We ran ωB97M-V//r2SCAN+rVV10 on CF4 on fluorinated m-HfO2(001) (7.6 bridging F/nm²) (molecular adsorbate, areal density 0.95 nm⁻²) (remark: not checked against measurements; one of several forms of this termination; the surface is metastable, as it has a lower form) and found that its binding energy to the surface (negative if bound) is -0.39 eV. We ran HSE06-D3//r2SCAN+rVV10 on Se(SiMe3)2 adsorbed on hydroxylated α-Al2O3(0001), with 15.3 bridging OH per nm² (molecular adsorbate, areal density 0.73 nm⁻²) (remark: not checked against measurements) and found that its binding energy to the surface (negative if bound) is -1.10 eV. When Mo(NtBu)2(NMe2)2 adsorbed on α-cristobalite SiO2(101) with 4.9 single silanols per nm² (molecular adsorbate, areal density 0.61 nm⁻²) is calculated with RPBE-D3//r2SCAN+rVV10 (remark: the same calculation in r2SCAN+rVV10 missed its lab check), the binding energy to the surface (negative if bound) is -1.12 eV. When BHCl2 adsorbed on Ru(0001) is calculated with r2SCAN+rVV10//rev-vdW-DF2 (remark: the same calculation in rev-vdW-DF2 missed its lab check), the ΔE_ads (negative for stable adsorption) is -2.53 eV and the E_form (ref. HCl(g), BH3(g), H2(g)) is -4.31 eV. We ran RPBE-D3//r2SCAN+rVV10 on RuO4 adsorption on Si(100)-2×1 with a single H on each atom of every dimer (molecular adsorbate, areal density 0.85 nm⁻²) (remark: not checked against measurements; the gap nearly closes, so it's sensitive to the cell and method; at best metastable, as a reacted form is lower in r2SCAN+rVV10; a bond of the surface opens) and found that its binding energy to the surface (negative if bound) is -2.70 eV. When CH4 on Mo(110) is calculated with RPBE//rev-vdW-DF2 (remark: the same calculation in rev-vdW-DF2 missed its lab check), the ΔE_ads (negative for stable adsorption) is 0.08 eV. We ran r2SCAN+rVV10 on N2O adsorbed on the β-Si3N4(0001) surface bearing 6.0 F and 6.0 NH groups per nm² (molecular adsorbate, areal density 0.67 nm⁻²) (remark: not checked against measurements) and found that its binding energy to the surface (negative if bound) is -0.26 eV. When RhCp(CO)2 adsorbed on Rh(111) precovered with 5.7 CO per nm² (surface cell area 1.57 nm²) is calculated with r2SCAN+rVV10//rev-vdW-DF2 (remark: the same calculation in rev-vdW-DF2 missed its lab check on clean surfaces; the slab's lower magnetic state isn't used), the ΔE_ads (negative for stable adsorption) is -3.92 eV.